Calculated properties

We ran PBEsol on Sr2Pd4BiAsP2 (space group Amm2) and found that its average distance from Bi to its 5 nearest neighbors is 2.787 Å.